formula & space group & functional & remark & ω_max(Γ) [cm^-1] \\
\hline
Hg2Zn4SSe5 & #8 & Stillinger-Weber (force field) & without LO-TO splitting & 406 \\
Pd8Li & #139 & GFN1-xTB (tight binding) & without LO-TO splitting & 273 \\
TaCu & #166 & PBEsol & without LO-TO splitting & 209 \\
C3H6N6O5 & #14 & r2SCAN+D3(BJ) & without LO-TO splitting & 3621 \\